a 180°-twisted GeI₂ bilayer shifted halfway from AbC AcB to AbC BaC stacking (sites labeled bottom to top, uppercase for anions and lowercase for cations) was studied in DFT (LDA) (remark: not checked against measurements), where its energy measured from that of the AbC AcB stacking sequence equals 17.58 meV per unit cell and its interlayer spacing d (between the facing atomic planes) equals 3.363 Å.
Within RPBE//r2SCAN+rVV10, the reaction Si(SiH3)4(g) → Si(SiH3)3* + SiH3* (dissociative adsorption; Si(SiH3)3 goes to the Si adatom and SiH3 to the Si rest atom) at an adatom and the nearest rest atom (bare Si and bare Si) on clean Si(111)-2×2 with adatoms (1.54 nm² cell) (remark: r2SCAN+rVV10 missed its lab check on barriers) is found to have an Ea from the adsorbed state of 0.36 eV, an apparent barrier referenced to separated reactants of 0.71 eV, a reverse activation barrier Ea(rev) of 2.06 eV and an overall kinetic barrier (largest cumulative energy climb between any state and a later one) of 0.71 eV.
Within DD-r2SCAN, a Co dopant on an Al site in wurtzite aluminum nitride (spin state with total moment 3 μB for defect charge -1 and 2 μB for defect charge -2) (remark: a real capture probably passes through an excited state; such barriers missed their lab check, and real ones can be far lower) is found to have a classical electron capture barrier at charge -1 from the configuration coordinate diagram of 0.02 eV and an Eb (Marcus), electron capture, q = -1 of 0.02 eV.
the reaction CH3CH2OH* → CH2CH2OH* + H* on Ir(111) precovered with 7.8 Cl per nm² (1.03 nm² cell) was studied in rev-vdW-DF2 (remark: this method missed its lab check on clean surfaces' barriers; the barrier may be too high, as the path starts above the reactants' lowest state; the search may have missed a lower arrangement of the layer), where its transition-state energy relative to the gas-phase reactant equals 0.65 eV and its ETS(covered) − ETS(clean), both relative to the gas phase equals 0.81 eV.
Within LAK on r2SCAN geometries, an In atom (bonded to 4 O; 3.86 Å from the defect) at an O vacancy (charge 0; the missing O was bonded to 1 In and 2 Ga; nearest metals Ga at 1.5 Å, Ga at 1.8 Å, In at 2.9 Å, In at 2.9 Å and Zn at 3.2 Å) in amorphous InGaZnO_x (In/Ga/Zn molar ratio 1/2/1) (remark: such values missed their lab check, which had only other elements; a learned potential made the glass) is found to have a ¹¹⁵In NMR quadrupolar coupling parameter C_Q of 190 MHz.
an extra N atom in amorphous Ti35Si22N43 (in one cell, at the highest saddle of the easiest endless path, with nearby atoms Si 1.74, Ti 2.12, Ti 2.19, Ti 2.26, Ti 2.46 Å away, without zero-point energy) was studied in PBEsol on rescaled r2SCAN geometries (remark: not checked against measurements; exchange with the host's own atoms wasn't searched, and may be easier; for H in metallic glasses such barriers are mostly above the measured ones; a learned potential made the glass), where its permeation activation energy (per atom, referenced to gas-phase N₂) equals -0.14 eV and its activation energy for diffusion equals 2.20 eV.
Within harmonic transition-state theory on RPBE//rev-vdW-DF2, the reaction CH3CH* → CH3* + CH* on Al-terminated NiAl(100) is found to have a log10(kf/s⁻¹) at 200 °C of -7.0, a log10(kf/s⁻¹) at 300 °C of -3.4, a log10(kf/s⁻¹) at 400 °C of -0.9 and a base-10 logarithm of the per-site reverse rate constant in s⁻¹ at 300 °C and unit coverages of -9.0.
Ge on Y's site next to interstitial H in cubic Y2O3 (space group Ia-3) (charge -1, spin 1/2, on the Y site with 6 O at a mean 2.28 Å, about C1 symmetry, nucleus: Ge with 2 O at 1.92 to 1.93 Å, part of the defect and with the most spin) was studied in PBEsol on HSE06 geometries (remark: this charge is never the stable one; the isotropic part lacks core polarization), where its isotropic component of the germanium-73 hyperfine tensor equals 19.1 MHz and its b(⁷³Ge) (hyperfine tensor with A∥ = a + 2b) equals -27.7 MHz.
Ni-terminated δ-Ni₂Si(100) with H substituted for one Si atom 3.5 Å below the surface (lattice parameters b < a < c, off-centre H in the vacancy, with vacancy formation) was studied in rev-vdW-DF2 (remark: this method missed its lab check on pure metals; the clean slab may be magnetic), where its E_f(H_Si) with μ_H = ½ E(H₂, g) and μ_Si from bulk Si equals 2.06 eV.
The reaction O-SiH(NMe2)2* + NH3 → O-Si(NH2)(NMe2)2* + H2 (co-reactant's ligand exchange; following O-H* + SiH(NMe2)3 → O-SiH(NMe2)2* + HNMe2; the grafted Si is bonded to one O of the surface) on α-cristobalite SiO₂(101) slab with 4.9 single Si–OH groups per square nanometer of surface (1.63 nm² surface cell) was studied in rev-vdW-DF2//r2SCAN+rVV10 (remark: not checked against measurements; includes a rearrangement after desorption), where its desorption energy of the gas-phase product equals -0.49 eV.
An O atom (neighbours Ga at 1.86 Å (which has 4 O), In at 2.06 Å (4 O), In at 2.14 Å (5 O)) in amorphous In-Ga-O with In:Ga = 1:2 (pristine structure from quench run 8, 1 eV line broadening, absolute energy scale set by the measured peak of ZnO) was studied in r2SCAN with a full core hole (remark: such values missed their lab check; a learned potential made the glass), where its oxygen K-edge XAS onset (0.25 Mb cross-section threshold) equals 531.81 eV, its absorption-weighted mean photon energy ⟨E⟩ at the O K edge from 528 to 548 eV equals 538.35 eV, its energy of the 1st of 3 peaks in the oxygen K-edge X-ray absorption spectrum equals 533.0 eV, its energy of the 2nd of 3 maxima in the oxygen K-edge X-ray absorption spectrum equals 537.1 eV and its O K-edge XAS peak energy E_peak (3rd of 3) equals 540.6 eV.
Within rev-vdW-DF2, the reaction CH3CH2OH* → CH3CHOH* + H* on Ru(0001) precovered with 11.8 F per nm² (1.02 nm² cell) is found to have a dTS(C-H), breaking bond of 1.86 Å, a TS imaginary mode frequency with a frozen slab (absolute value) of 604 cm-1, a Q_ads^TS (Bader, net) of 0.35 e and a ZPE correction to the forward barrier of -0.15 eV.
Within r2SCAN+rVV10, a freestanding (100)-oriented Hf₀.₅Zr₀.₅O₂ thin film 6 cation layers thick, cut from the ferroelectric orthorhombic Pca2_1 phase (polar axis c, Hf and Zr in alternate planes, 1×2 cell, bare, doped with 1 Ta for Hf and 1 N for O per 51 Å² cell, dopants in the second cation layer at the face with the lower vacuum level before doping) (remark: this method missed its lab check; the doped film is only metastable; the doped film is only metastable with the dopants in the middle) is found to have a tantalum segregation energy relative to the mid-slab position, negative values favorable of -0.153 eV per Ta.
the dissociation of Pt(acac)2* into Pt(CH₃C(O)CHC(CH₂)O)(acac)* and H* on the Pt(111) surface (acac: acetylacetonate) was studied in rev-vdW-DF2 (remark: this method puts whole depositions too far uphill), where its surface reaction energy ΔE, each adsorbate in its own cell equals -0.35 eV.
gaseous SbOF3 (name: trifluorooxoantimony) was studied in G0W0@ωB97X-D3(BJ)//ωB97X-D3(BJ) (remark: not checked against measurements), where its negative of the energy of occupied level 8 relative to vacuum, counted from the highest, degenerate levels grouped equals 29.6 eV and its negative of the energy of occupied level 9 relative to vacuum, counted from the highest, degenerate levels grouped equals 38.1 eV.
the Se_S/V_S complex (vacancy on the opposite side of the layer) in free-standing monolayer 2H-WS₂ was studied in r2SCAN+rVV10 (remark: not checked against measurements), where its association energy for neutral defects (positive = bound) equals -0.06 eV.